Calculated properties

Q: What does r2SCAN+rVV10 with HSE06 band edges give for a MoTeSe/WSeTe heterobilayer?
A: The electron barrier from the lower sheet into the upper is -0.916 eV.